Computed values

HfZr2TiN4 in Pmmm / DFT-HSE06 (remark: doubtful: it includes the strain energy of another functional's geometry) / enthalpy of formation -1.78 eV atom⁻¹
TiMoSeTe3 in P3m1 / r2SCAN+rVV10 / enthalpy of formation -0.57 eV atom⁻¹
Nb2O5 (niobium oxide) in Fdd2 / DFT-r2SCAN (remark: doubtful: it relaxed to a cell whose proportions differ from the given one's by over 8%) / enthalpy of formation -2.61 eV atom⁻¹; vs experimental value: Nb2O5 (phase not stated): formation enthalpy = -463.2 kcal/mol (298 K)
PtHf3S3Se5 in P3m1 / DFT-HSE06 (remark: doubtful: it includes the strain energy of another functional's geometry) / enthalpy of formation -1.31 eV atom⁻¹
La2Ba2O2Se2S in C2/m / DFT-r2SCAN / enthalpy of formation -2.83 eV atom⁻¹
SrNa2SiO4 in I-42m / DFT-PBEsol / enthalpy of formation -2.51 eV atom⁻¹
ZrTiSi2 (zirconium titanium silicide) in P2_1/m / PET-OMat-S (machine-learned potential) / enthalpy of formation -0.83 eV atom⁻¹
TiNbSi (titanium niobium silicide) in P4/nmm / DFT-HSE06 / enthalpy of formation -0.64 eV atom⁻¹
Ge3La2S6 in R3m / rVV10 / enthalpy of formation -1.10 eV atom⁻¹
CoPd2Si6 (cobalt palladium silicide) in P-3m1 / TM / enthalpy of formation -0.34 eV atom⁻¹
CsK2In2I5 (cesium potassium indium iodide) in C2/m / DFT-PBEsol / enthalpy of formation -1.20 eV atom⁻¹
ZnCdMgTeSe2 in Pm / r2SCAN-L (remark: doubtful: it includes the strain energy of another functional's geometry) / enthalpy of formation -0.84 eV atom⁻¹
ThCs2Br5I in I4mm / PET-MAD-S 1.6 (machine-learned potential) / enthalpy of formation -2.16 eV atom⁻¹
Ti4S7Te in R3m / optB88-vdW (remark: doubtful: it includes the strain energy of another functional's geometry) / enthalpy of formation -1.40 eV atom⁻¹
MgCaPH in P4/nmm / LDA+SOC / enthalpy of formation -0.86 eV atom⁻¹
InSnF5 in Immm / DFT-r2SCAN / enthalpy of formation -2.44 eV atom⁻¹
ScSr2SbO6 in Fm-3m / DFT-r2SCAN / enthalpy of formation -2.96 eV atom⁻¹
intermetallic MoCo4 in I4/m / DFT (LDA) (remark: doubtful: it includes the strain energy of another functional's geometry) / enthalpy of formation 0.03 eV atom⁻¹
TiPt2Ni in P4/mmm / DFT-PBEsol / enthalpy of formation -0.81 eV atom⁻¹
Ba2SrHf3O9 (barium strontium hafnium oxide) in P-3m1 / MACE-MPA-0 (machine-learned potential) / enthalpy of formation -3.52 eV atom⁻¹
CoFeSb (cobalt iron antimonide) in P4/nmm / r2SCAN-L (remark: doubtful: it includes the strain energy of another functional's geometry) / enthalpy of formation 0.03 eV atom⁻¹
AlIn4PSb4 in R3m / DFT-PBEsol / enthalpy of formation -0.06 eV atom⁻¹
HfTi2Cr in Immm / MS0 / enthalpy of formation 0.08 eV atom⁻¹
intermetallic Pd2CuZn in P4mm / PET-MAD-S 1.6 (machine-learned potential) (remark: doubtful: it relaxed to a cell whose proportions differ from the given one's by over 8%) / enthalpy of formation -0.27 eV atom⁻¹
ZnCd3Te3S in Pmm2 / rSCAN (remark: doubtful: it includes the strain energy of another functional's geometry) / enthalpy of formation -0.58 eV atom⁻¹
intermetallic Hf3Sn in Pm-3n / DFT-HSE06 / enthalpy of formation -0.21 eV atom⁻¹
Ga4AsP3 in P-43m / r2SCAN+D3(BJ) / enthalpy of formation -0.48 eV atom⁻¹
intermetallic Au6In in P4/mmm / SOGGA / enthalpy of formation 0.03 eV atom⁻¹
intermetallic La2Zn2Sn in Immm / PET-OMat-S (machine-learned potential) / enthalpy of formation -0.50 eV atom⁻¹
intermetallic TiMo4Al3 in I4/mmm / DFT (LDA) (remark: doubtful: it includes the strain energy of another functional's geometry) / enthalpy of formation -0.12 eV atom⁻¹
Al3W3Nb2TaTi3 in Cmm2 / DFT-PBEsol / enthalpy of formation -0.23 eV atom⁻¹
intermetallic MnPt2Ni9 in P-3m1 / r2SCAN+rVV10 (remark: doubtful: it includes the strain energy of another functional's geometry) / enthalpy of formation -0.13 eV atom⁻¹